First-principles data

argutite (GeO2), zinc dopant on a germanium site, charge +1, spin 3/2, about C2h symmetry, nucleus: Ge with 6 O at 1.82 to 1.93 Å, 1.93 Å from the atom with the most spin, mean of 2 alike / HSE06 hybrid DFT (remark: the isotropic part lacks core polarization) / ⁷³Ge isotropic HF parameter a 4.89 MHz / uniaxial part (A∥ − A_iso)/2 of the Ge-73 hyperfine tensor -0.10 MHz
diamond-cubic Ge (No. 227), magnesium on a lattice site, at the measured lattice, charge -1, spin 1/2, about Cs symmetry, nucleus: Ge with 4 Ge at 2.42 to 2.46 Å, 2.42 Å from the atom with the most spin, mean of 2 alike / r2SCAN on HSE06 geometries (remark: not fully relaxed; probably depends on the cell's size; sensitive to the k-mesh; the isotropic part lacks core polarization) / ⁷³Ge isotropic HF parameter a 0.09 MHz / uniaxial part (A∥ − A_iso)/2 of the Ge-73 hyperfine tensor -1.44 MHz
zinc-blende Si0.5Ge0.5, interstitial chromium atom, an ordered alloy, charge +1, spin 5/2, about Td symmetry, nucleus: Ge with 4 Si at 2.40 to 2.46 Å and 1 Cr at 2.82 Å, 2.82 Å from the atom with the most spin, mean of 6 alike / PBEsol on HSE06 geometries (remark: the isotropic part lacks core polarization) / ⁷³Ge isotropic HF parameter a -0.16 MHz / uniaxial part (A∥ − A_iso)/2 of the Ge-73 hyperfine tensor -0.72 MHz